formula; symmetry; method; result
barium rhodate (BaRhO3); P63/mmc; r²SCAN; volume per atom 14 Å3/atom
Pd6CuBi; P4/mmm; r²SCAN; interband ε2 averaged over 800–2500 nm 52